First-principles data

antipolar HfO2, orthorhombic, SG 61 (Pbca), film constrained in plane to the (001) net of the polar phase, biaxially strained by -1%, in its own energetically favored orientation | r²SCAN+rVV10 | effective coordination number of Hf 6.9 | mean bond length of Hf 2.128 Å | effective coordination number of O 3.5 | mean bond length of O 2.126 Å